Computed values

## Al₃GaSe₈ (P1)
r²SCAN+D4 results
remark: doubtful: it includes the strain energy of another functional's geometry
mixing energy relative to GaSe₂ and AlSe₂ in the P1̄ structure: 1.313 meV/atom